Ru in P63/mmc, adsorbed atomic B on the (0001) surface, unreconstructed, with the A step (close-packed, with a square microfacet), on the vicinal (01-19) surface with terraces 10.5 Å wide on average, between A and B steps in turn, one B per 8.1 Å of step, with B at the step, bonded to 2 Ru of the step's foot and 2 Ru of the step's edge / r2SCAN+rVV10 on rescaled PBEsol geometries (remark: not checked against measurements) / energy relative to the most stable terrace site -0.77 eV